{"compound": "triclinic C6H10ClNPbS2", "space_group": "P-1, No. 2", "method": "LDA", "remark": "doubtful: it includes the strain energy of another functional's geometry", "formation energy [eV per atom]": -0.28}
{"compound": "rhombohedral SnMg2GeS6", "space_group": "R3, No. 146", "method": "PET-OMat-S (machine-learned potential)", "remark": "doubtful: it includes the strain energy of another functional's geometry", "formation energy [eV per atom]": -0.66}
{"compound": "monoclinic TiCdP2O8", "space_group": "C2/m, No. 12", "method": "RPA@r2SCAN", "formation energy [eV per atom]": -2.44}
{"compound": "cubic Au3Ta", "space_group": "Pm-3m, No. 221", "method": "mBEEF", "formation energy [eV per atom]": 0.26}